Computed values

Q: What does HSE06 + Boltzmann transport with a constant mean free path give for ScAu2In (Fm-3m) (r2SCAN structure) (remark: not checked against measurements)?
A: The transverse orbital magnetoresistance Δρ/ρ (averaged over three axes, with field times mean free path at 100 T nm) is 1.4 %, the transverse orbital magnetoresistance Δρ/ρ (averaged over three axes, with field times mean free path at 1000 T nm) is 43 %, the longitudinal orbital magnetoresistance Δρ/ρ (averaged over three axes, with field times mean free path at 100 T nm) is 0.97 % and the longitudinal orbital magnetoresistance Δρ/ρ (averaged over three axes, with field times mean free path at 1000 T nm) is 14 %.

Task: estimate the r2SCAN + spin-orbit coupling + Boltzmann transport with a constant mean free path result for YAu2Si2 (I4/mmm, tetragonal) (r2SCAN-relaxed structure) (remark: not checked against measurements).
Answer: transverse orbital magnetoresistance Δρ/ρ (averaged over three axes, with field times mean free path at 100 T nm) 0.77 %, transverse orbital magnetoresistance Δρ/ρ (averaged over three axes, with field times mean free path at 1000 T nm) 23 %, longitudinal orbital magnetoresistance Δρ/ρ (averaged over three axes, with field times mean free path at 100 T nm) 0.61 % and longitudinal orbital magnetoresistance Δρ/ρ (averaged over three axes, with field times mean free path at 1000 T nm) 19 %

Q: What does r2SCAN + spin-orbit coupling + Boltzmann transport with a constant mean free path give for YPb2 (Cmcm) (r2SCAN structure, axes c < a < b) (remark: not checked against measurements)?
A: The transverse orbital magnetoresistance Δρ/ρ (averaged over three axes, with field times mean free path at 100 T nm) is 2.0 %, the transverse orbital magnetoresistance Δρ/ρ (averaged over three axes, with field times mean free path at 1000 T nm) is 52 %, the longitudinal orbital magnetoresistance Δρ/ρ (averaged over three axes, with field times mean free path at 100 T nm) is 1.0 % and the longitudinal orbital magnetoresistance Δρ/ρ (averaged over three axes, with field times mean free path at 1000 T nm) is 23 %.

Task: estimate the HSE06 + Boltzmann transport with a constant mean free path result for ReCoB (Pnma) (r2SCAN structure, axes b < a < c) (remark: not checked against measurements).
Answer: transverse orbital magnetoresistance Δρ/ρ (averaged over three axes, with field times mean free path at 100 T nm) 1.3 %, transverse orbital magnetoresistance Δρ/ρ (averaged over three axes, with field times mean free path at 1000 T nm) 39 %, longitudinal orbital magnetoresistance Δρ/ρ (averaged over three axes, with field times mean free path at 100 T nm) 0.53 % and longitudinal orbital magnetoresistance Δρ/ρ (averaged over three axes, with field times mean free path at 1000 T nm) 9.0 %

Task: estimate the HSE06 + Boltzmann transport with a constant mean free path result for ZrAu4 (Pnma, orthorhombic) (r²SCAN meta-GGA geometry, axes labelled c, a, b from longest to shortest) (remark: not checked against measurements).
Answer: transverse orbital magnetoresistance Δρ/ρ (averaged over three axes, with field times mean free path at 100 T nm) 2.1 %, transverse orbital magnetoresistance Δρ/ρ (averaged over three axes, with field times mean free path at 1000 T nm) 51 %, longitudinal orbital magnetoresistance Δρ/ρ (averaged over three axes, with field times mean free path at 100 T nm) 1.2 % and longitudinal orbital magnetoresistance Δρ/ρ (averaged over three axes, with field times mean free path at 1000 T nm) 21 %

Task: estimate the HSE06 + Boltzmann transport with a constant mean free path result for HfCu2P2 (P-3m1, trigonal) (r2SCAN-relaxed structure) (remark: not checked against measurements).
Answer: transverse orbital magnetoresistance Δρ/ρ (averaged over three axes, with field times mean free path at 100 T nm) 2.9 %, transverse orbital magnetoresistance Δρ/ρ (averaged over three axes, with field times mean free path at 1000 T nm) 110 %, longitudinal orbital magnetoresistance Δρ/ρ (averaged over three axes, with field times mean free path at 100 T nm) 1.1 % and longitudinal orbital magnetoresistance Δρ/ρ (averaged over three axes, with field times mean free path at 1000 T nm) 29 %

Q: What does HSE06 + Boltzmann transport with a constant mean free path give for CaGa (Cmcm, orthorhombic) (structure optimized with r2SCAN, axes chosen so that b > c > a) (remark: not checked against measurements; the lattice has imaginary phonons at 295 K in one or more functionals)?
A: The transverse orbital magnetoresistance Δρ/ρ (averaged over three axes, with field times mean free path at 100 T nm) is 0.79 %, the transverse orbital magnetoresistance Δρ/ρ (averaged over three axes, with field times mean free path at 1000 T nm) is 24 %, the longitudinal orbital magnetoresistance Δρ/ρ (averaged over three axes, with field times mean free path at 100 T nm) is 0.21 % and the longitudinal orbital magnetoresistance Δρ/ρ (averaged over three axes, with field times mean free path at 1000 T nm) is 5.3 %.

Task: estimate the PBEsol + Boltzmann transport with a constant mean free path result for LuNiGa2 (Cmcm, orthorhombic) (structure optimized with r2SCAN, axes chosen so that b > c > a) (remark: not checked against measurements).
Answer: transverse orbital magnetoresistance Δρ/ρ (averaged over three axes, with field times mean free path at 100 T nm) 1.4 %, transverse orbital magnetoresistance Δρ/ρ (averaged over three axes, with field times mean free path at 1000 T nm) 26 %, longitudinal orbital magnetoresistance Δρ/ρ (averaged over three axes, with field times mean free path at 100 T nm) 0.37 % and longitudinal orbital magnetoresistance Δρ/ρ (averaged over three axes, with field times mean free path at 1000 T nm) 8.9 %

Task: estimate the r2SCAN + spin-orbit coupling + Boltzmann transport with a constant mean free path result for B33 HfPt (Cmcm, orthorhombic) (structure optimized with r2SCAN, axes chosen so that b > c > a) (remark: not checked against measurements; the lattice has imaginary phonons at 295 K in one or more functionals).
Answer: transverse orbital magnetoresistance Δρ/ρ (averaged over three axes, with field times mean free path at 100 T nm) 1.2 %, transverse orbital magnetoresistance Δρ/ρ (averaged over three axes, with field times mean free path at 1000 T nm) 38 %, longitudinal orbital magnetoresistance Δρ/ρ (averaged over three axes, with field times mean free path at 100 T nm) 0.50 % and longitudinal orbital magnetoresistance Δρ/ρ (averaged over three axes, with field times mean free path at 1000 T nm) 14 %

Task: estimate the PBEsol + Boltzmann transport with a constant mean free path result for bcc Ca (r2SCAN-relaxed structure) (remark: not checked against measurements; the lattice has imaginary phonons at 295 K in one or more functionals).
Answer: transverse orbital magnetoresistance Δρ/ρ (averaged over three axes, with field times mean free path at 100 T nm) 2.8 %, transverse orbital magnetoresistance Δρ/ρ (averaged over three axes, with field times mean free path at 1000 T nm) 60 %, longitudinal orbital magnetoresistance Δρ/ρ (averaged over three axes, with field times mean free path at 100 T nm) 2.5 % and longitudinal orbital magnetoresistance Δρ/ρ (averaged over three axes, with field times mean free path at 1000 T nm) 54 %

Q: What does PBEsol + Boltzmann transport with a constant mean free path give for CaCu (P2_1/m, monoclinic) (r²SCAN meta-GGA geometry, axes labelled c, a, b from longest to shortest) (remark: not checked against measurements)?
A: The transverse orbital magnetoresistance Δρ/ρ (averaged over three axes, with field times mean free path at 100 T nm) is 5.0 %, the transverse orbital magnetoresistance Δρ/ρ (averaged over three axes, with field times mean free path at 1000 T nm) is 86 %, the longitudinal orbital magnetoresistance Δρ/ρ (averaged over three axes, with field times mean free path at 100 T nm) is 1.8 % and the longitudinal orbital magnetoresistance Δρ/ρ (averaged over three axes, with field times mean free path at 1000 T nm) is 20 %.

Task: estimate the r2SCAN + Boltzmann transport with a constant mean free path result for Os3Sn7 (Im-3m, cubic) (r2SCAN-relaxed structure) (remark: not checked against measurements).
Answer: transverse orbital magnetoresistance Δρ/ρ (averaged over three axes, with field times mean free path at 100 T nm) 5.5 %, transverse orbital magnetoresistance Δρ/ρ (averaged over three axes, with field times mean free path at 1000 T nm) 130 %, longitudinal orbital magnetoresistance Δρ/ρ (averaged over three axes, with field times mean free path at 100 T nm) 3.5 % and longitudinal orbital magnetoresistance Δρ/ρ (averaged over three axes, with field times mean free path at 1000 T nm) 48 %

Task: estimate the HSE06 + Boltzmann transport with a constant mean free path result for TiAl2 (I41/amd) (r2SCAN structure) (remark: not checked against measurements).
Answer: transverse orbital magnetoresistance Δρ/ρ (averaged over three axes, with field times mean free path at 100 T nm) 2.2 %, transverse orbital magnetoresistance Δρ/ρ (averaged over three axes, with field times mean free path at 1000 T nm) 52 %, longitudinal orbital magnetoresistance Δρ/ρ (averaged over three axes, with field times mean free path at 100 T nm) 1.1 % and longitudinal orbital magnetoresistance Δρ/ρ (averaged over three axes, with field times mean free path at 1000 T nm) 28 %

Task: estimate the r2SCAN + spin-orbit coupling + Boltzmann transport with a constant mean free path result for TlCu2Te2 (I4/mmm, tetragonal) (r2SCAN-relaxed structure) (remark: not checked against measurements).
Answer: transverse orbital magnetoresistance Δρ/ρ (averaged over three axes, with field times mean free path at 100 T nm) 0.97 %, transverse orbital magnetoresistance Δρ/ρ (averaged over three axes, with field times mean free path at 1000 T nm) 42 %, longitudinal orbital magnetoresistance Δρ/ρ (averaged over three axes, with field times mean free path at 100 T nm) 0.65 % and longitudinal orbital magnetoresistance Δρ/ρ (averaged over three axes, with field times mean free path at 1000 T nm) 22 %

Q: What does LAK + Boltzmann transport with a constant mean free path give for Sr2Nb5O9 (P4/mmm) (r2SCAN structure) (remark: not checked against measurements)?
A: The transverse orbital magnetoresistance Δρ/ρ (averaged over three axes, with field times mean free path at 100 T nm) is 0.79 %, the transverse orbital magnetoresistance Δρ/ρ (averaged over three axes, with field times mean free path at 1000 T nm) is 50 %, the longitudinal orbital magnetoresistance Δρ/ρ (averaged over three axes, with field times mean free path at 100 T nm) is 0.080 % and the longitudinal orbital magnetoresistance Δρ/ρ (averaged over three axes, with field times mean free path at 1000 T nm) is 0.64 %.

Task: estimate the LAK + Boltzmann transport with a constant mean free path result for ScPtSi (Pnma, orthorhombic) (r²SCAN meta-GGA geometry, axes labelled c, a, b from longest to shortest) (remark: not checked against measurements).
Answer: transverse orbital magnetoresistance Δρ/ρ (averaged over three axes, with field times mean free path at 100 T nm) 1.7 %, transverse orbital magnetoresistance Δρ/ρ (averaged over three axes, with field times mean free path at 1000 T nm) 37 %, longitudinal orbital magnetoresistance Δρ/ρ (averaged over three axes, with field times mean free path at 100 T nm) 1.0 % and longitudinal orbital magnetoresistance Δρ/ρ (averaged over three axes, with field times mean free path at 1000 T nm) 19 %

Task: estimate the r2SCAN + spin-orbit coupling + Boltzmann transport with a constant mean free path result for CaIn (Pm-3m, cubic) (r2SCAN-relaxed structure) (remark: not checked against measurements; the lattice has imaginary phonons at 295 K in one or more functionals).
Answer: transverse orbital magnetoresistance Δρ/ρ (averaged over three axes, with field times mean free path at 100 T nm) 1.1 %, transverse orbital magnetoresistance Δρ/ρ (averaged over three axes, with field times mean free path at 1000 T nm) 26 %, longitudinal orbital magnetoresistance Δρ/ρ (averaged over three axes, with field times mean free path at 100 T nm) 0.050 % and longitudinal orbital magnetoresistance Δρ/ρ (averaged over three axes, with field times mean free path at 1000 T nm) 1.4 %

Task: estimate the r2SCAN + Boltzmann transport with a constant mean free path result for C16 Zr2Ni (I4/mcm, tetragonal) (r2SCAN-relaxed structure) (remark: not checked against measurements).
Answer: transverse orbital magnetoresistance Δρ/ρ (averaged over three axes, with field times mean free path at 100 T nm) 3.2 %, transverse orbital magnetoresistance Δρ/ρ (averaged over three axes, with field times mean free path at 1000 T nm) 77 %, longitudinal orbital magnetoresistance Δρ/ρ (averaged over three axes, with field times mean free path at 100 T nm) 1.7 % and longitudinal orbital magnetoresistance Δρ/ρ (averaged over three axes, with field times mean free path at 1000 T nm) 32 %

Q: What does r2SCAN + Boltzmann transport with a constant mean free path give for Sc2Ru12P7 (P-6, hexagonal) (r2SCAN-relaxed structure) (remark: not checked against measurements)?
A: The transverse orbital magnetoresistance Δρ/ρ (averaged over three axes, with field times mean free path at 100 T nm) is 2.2 %, the transverse orbital magnetoresistance Δρ/ρ (averaged over three axes, with field times mean free path at 1000 T nm) is 61 %, the longitudinal orbital magnetoresistance Δρ/ρ (averaged over three axes, with field times mean free path at 100 T nm) is 1.2 % and the longitudinal orbital magnetoresistance Δρ/ρ (averaged over three axes, with field times mean free path at 1000 T nm) is 27 %.

Q: What does PBEsol + Boltzmann transport with a constant mean free path give for Pt3Ga7 (Im-3m) (r2SCAN structure) (remark: not checked against measurements)?
A: The transverse orbital magnetoresistance Δρ/ρ (averaged over three axes, with field times mean free path at 100 T nm) is 4.0 %, the transverse orbital magnetoresistance Δρ/ρ (averaged over three axes, with field times mean free path at 1000 T nm) is 64 %, the longitudinal orbital magnetoresistance Δρ/ρ (averaged over three axes, with field times mean free path at 100 T nm) is 2.4 % and the longitudinal orbital magnetoresistance Δρ/ρ (averaged over three axes, with field times mean free path at 1000 T nm) is 34 %.

Q: What does HSE06 + Boltzmann transport with a constant mean free path give for orthorhombic YPdAl (r²SCAN meta-GGA geometry, axes labelled c, a, b from longest to shortest) (remark: not checked against measurements)?
A: The transverse orbital magnetoresistance Δρ/ρ (averaged over three axes, with field times mean free path at 100 T nm) is 2.1 %, the transverse orbital magnetoresistance Δρ/ρ (averaged over three axes, with field times mean free path at 1000 T nm) is 42 %, the longitudinal orbital magnetoresistance Δρ/ρ (averaged over three axes, with field times mean free path at 100 T nm) is 0.77 % and the longitudinal orbital magnetoresistance Δρ/ρ (averaged over three axes, with field times mean free path at 1000 T nm) is 12 %.

Q: What does PBEsol + Boltzmann transport with a constant mean free path give for Li2RhIn (F-43m, cubic) (r2SCAN-relaxed structure) (remark: not checked against measurements)?
A: The transverse orbital magnetoresistance Δρ/ρ (averaged over three axes, with field times mean free path at 100 T nm) is 0.60 %, the transverse orbital magnetoresistance Δρ/ρ (averaged over three axes, with field times mean free path at 1000 T nm) is 21 %, the longitudinal orbital magnetoresistance Δρ/ρ (averaged over three axes, with field times mean free path at 100 T nm) is 0.21 % and the longitudinal orbital magnetoresistance Δρ/ρ (averaged over three axes, with field times mean free path at 1000 T nm) is 5.3 %.

Q: What does PBEsol + Boltzmann transport with a constant mean free path give for TaGe2 (P6_222, hexagonal) (r2SCAN-relaxed structure) (remark: not checked against measurements)?
A: The transverse orbital magnetoresistance Δρ/ρ (averaged over three axes, with field times mean free path at 100 T nm) is 1.5 %, the transverse orbital magnetoresistance Δρ/ρ (averaged over three axes, with field times mean free path at 1000 T nm) is 42 %, the longitudinal orbital magnetoresistance Δρ/ρ (averaged over three axes, with field times mean free path at 100 T nm) is 0.67 % and the longitudinal orbital magnetoresistance Δρ/ρ (averaged over three axes, with field times mean free path at 1000 T nm) is 17 %.

Task: estimate the r2SCAN + Boltzmann transport with a constant mean free path result for NaCl-type ScSb (r2SCAN-relaxed structure) (remark: not checked against measurements; without dispersion, so weakly bound layers or chains may lie too far apart).
Answer: transverse orbital magnetoresistance Δρ/ρ (averaged over three axes, with field times mean free path at 100 T nm) 1.2 %, transverse orbital magnetoresistance Δρ/ρ (averaged over three axes, with field times mean free path at 1000 T nm) 72 %, longitudinal orbital magnetoresistance Δρ/ρ (averaged over three axes, with field times mean free path at 100 T nm) 0.097 % and longitudinal orbital magnetoresistance Δρ/ρ (averaged over three axes, with field times mean free path at 1000 T nm) 1.7 %